Calculated properties

| crystal | space group | method | remark | result |
|---|---|---|---|---|
| IrLiMgZn | F-43m | DFT-PBEsol | - | volume 14 Å3/atom |
| STe | P3₂21 | DFT-r2SCAN | - | calculated lowest direct bandgap 1.15 eV |
| strontium bromide iodide | Pnma | r2SCAN+rVV10 | without LO-TO splitting | top zone-centre optical mode 139 cm^-1 |
| ClNa₃S | P6₃mc | r2SCAN, of the electrons alone, at long wavelengths | - | refractive index anisotropy (Δn) 0.019; refractive index n 1.623 |